{"compound": "In5AlPSb5", "space_group": "P1, triclinic", "system": "V_Sb^{×} (site 2 of 5), 36-atom supercell, referenced to the pure elements", "method": "DFT-LDA", "remark": "doubtful: it includes the strain energy of another functional's geometry", "E_form [eV]": 3.0}
{"compound": "Zr5Rh2Pt", "space_group": "Fmmm, orthorhombic", "system": "Pt_Zr^{×} (15-fold site), 32-atom supercell, referenced to the pure elements", "method": "DFT (PBEsol)", "E_form [eV]": -0.9}